At the HSE06 level, HoScO3 (holmium scandium oxide) (Pnma) shows a D_calc of 7.08 g cm⁻³ and a ΔE vs. competing phases of 34 meV/atom.
According to PBEsol, TiVPbC (titanium vanadium lead carbide) (P-3m1) has a G of 78 GPa and a Young's modulus of 196 GPa.
According to r2SCAN, NiBe4Al (F-43m) has a bulk elastic modulus of 149 GPa.
At the r2SCAN+rVV10 level, LaBiSe3 (lanthanum bismuth selenide) (Cmcm) shows a heat of formation of -1.37 eV atom⁻¹.
According to a photodiode's simulation (drift-diffusion, with HSE06's gap and AMSET on r2SCAN's bands), Zn2GeS4 (I-4) (wavelength: 580, thickness: 500, diameter: 5, bias: 0, gap: HSE06, bands: semilocal) (remark: for evenly absorbed light, since the calculation absorbs none) has a photodiode 3 dB bandwidth of 15.33 GHz and a photodiode saturation current density of 4991.0 A/cm².
According to r2SCAN+DMFT at 600 K with a fixed double counting, paramagnetic, from the conductivity under 0.5 eV, FeCo3Ni3 (R3) (double counting: fixed, bands: r2scan, kelvin: 600, wavelength: 5000) has a plasma energy from the DMFT conductivity integrated up to 0.5 eV of 6.02 eV.
At the r2SCAN level, ZrGeSb (P4/nmm) shows a mean atomic volume of 21.2 A^3/atom.
At the AMSET, without screening, in r2SCAN with spin-orbit coupling level, SbAsTe3 (C2/m) (temperature: 900, carriers: electrons, doping: 19) shows an AMSET-predicted Seebeck coefficient α at 900 K for 10¹⁹ cm⁻³ electron doping of -123 μV/K.
According to HSE06, Cd3PI2Cl (Pm) has a calculated direct band gap of 2.16 eV.
According to r2SCAN, from the optical spectrum, Sc5Si6 (scandium silicide) (Cmmm) has a Drude plasma energy ħω_p of 3.32 eV.
At the r2SCAN's bands fitted to HSE06's (with spin-orbit coupling) level, HgCd2Se3 (mercury cadmium selenide) (Cc) shows a bandgap of the input band structure (HSE06 with SOC) of 0.81 eV.
According to r2SCAN, BiCrO4 (bismuth chromium oxide) (I41/amd) has a mean atomic volume of 14.1 A^3/atom.
At the HSE06 with spin-orbit coupling where it matters, averaged at 300 K level, Cd3AsI2Cl (Pm) shows an average hole effective mass (HSE06) of 0.47 m_0.
At the HSE06 level, CuGa3P2Se2 (P-4m2) shows a mean atomic volume of 21.2 A^3/atom.
According to r2SCAN, ordered MoAs1.5P0.5 (Cm) has a net spin moment of 0.00 μB/atom.
According to r2SCAN+U, huntite-type LaFe3(BO3)4 has a G of 54 GPa and a Young's modulus of 147 GPa.
At the Boltzmann equation in the hybrid HSE06 level, 2H-CuAlO2 shows a relative coherence contribution to the lattice thermal conductivity at room temperature (HSE06) of 0.40 %, a lattice thermal conductivity anisotropy ratio κ_max/κ_min at room temperature (BTE, HSE06) of 1.53, a lowest principal lattice thermal conductivity (LTC) at room temperature from an HSE06 phonon BTE calculation of 51.42 W/mK, a HSE06 average phonon linewidth-to-frequency ratio at room temperature of 0.7 % and an average lattice thermal conductivity at room temperature from the Boltzmann transport equation (HSE06) of 60.58 W/mK. Measurements on CuAlO2 (delafossite, R-3m) find a thermal conductivity of 3.5 W/(m K) (298 K, bulk material).
According to r2SCAN, Cd3BeO4 (cadmium beryllium oxide) (I-42m) has a mean atomic volume of 13.2 A^3/atom.
According to Kwant, on bands from HSE06 with spin-orbit coupling, FeSi4P4 (P1) (remark: or more, for an indirect gap, without phonons) has a zero-bias tunnelling resistance-area product R0A of 5 log₁₀ of Ω cm².
At the r2SCAN level, a (213) slab of Cu4MnTe4 (copper manganese telluride) (I-42m) shows a surface energy of 0.36 J/m2.
At the PBE0 level, K2B4O7 (P-1) shows a calculated Eg of 7.29 eV.
At the strained cells' stresses (r2SCAN) level, kesterite Cu2BeSnSe4 shows a longitudinal modulus M passed to AMSET of 110 GPa.
At the HSE06 level, HfZrSeS5 (Pm) shows a calculated Eg of 1.79 eV.
At the r2SCAN+rVV10 level, Y3Au4Zn2 intermetallic (Amm2) shows a G of 30 GPa and a Young's modulus of 83 GPa.
According to Boltzmann equation in r2SCAN, with Sr's mass set to 40.1, SrTi4O9 (strontium titanium oxide) (P4/n) (temperature: 300, mass of: Sr, mass: 40.1) (remark: relaxed again to a c axis 7% shorter than its try's) has a Tr(κph)/3 at room temperature from the phonon Boltzmann equation at the r2SCAN level, with one atomic species assigned a different mass of 7.12 W/mK, a lattice thermal conductivity along the most conductive direction at room temperature (BTE, r2SCAN, atomic mass of one element changed) of 8.86 W/mK, a κ_lat along the lowest-conductivity axis (T = 300 K, BTE, r²SCAN, mass of one atomic species changed) of 3.64 W/mK, a κL,max/κL,min at room temperature (r²SCAN, BTE, mass of one element modified) of 2.43, an orientationally averaged lattice thermal conductivity κl at room temperature with monoisotopic elements and mass substitution on one species (Peierls–Boltzmann equation, r2SCAN) of 7.19 W/mK and a r²SCAN BTE mode-averaged phonon linewidth normalized by frequency at room temperature with mass substitution on one element of 1.38 %.
According to r2SCAN, SrNiGe (strontium nickel germanide) (Pnma) has a D_calc of 5.38 g cm⁻³, a ΔE vs. competing phases of -32 meV/atom, a cohesive energy of 3.99 eV atom⁻¹ and an electronic density of states at the Fermi level N(EF) of 0.54 per eV per atom.
At the phonons alone in PBEsol, at 300 K level, Y3Zr2N4 (yttrium zirconium nitride) (C2/m) shows an electron mean free path λ (300 K) of 6.6 nm.
At the r2SCAN level, stannite Cu2BeSnS4 shows a D_calc of 4.34 g cm⁻³, a ΔE vs. competing phases of 26 meV/atom and a cohesive energy of 3.94 eV atom⁻¹.
At the r2SCAN+U level, CrZrO4 (C2/c) shows a D_calc of 5.59 g cm⁻³ and a ΔE vs. competing phases of 70 meV/atom.
At the r2SCAN+U level, Tl2MoF5 (thallium molybdenum fluoride) (C2/c) (anion: F) shows a reaction energy for hydrolysis to HF of 0.50 eV per H₂O.
According to r2SCAN, Mg5Ga6 intermetallic (Cmmm) has a width of the hyperbolic energy window of 0.34 eV, a chroma of 5, a L* colour parameter of 83, an a* (redness/greenness) of 5, a b* of -3 and a minimum plasma energy over polarizations of 3.25 eV.
According to r2SCAN, a (110) slab of Pr12Ni6Ge (praseodymium nickel germanide) (Im-3) (NM calculation) (remark: perhaps lowered by a distortion) has a surface energy of 0.88 J/m2.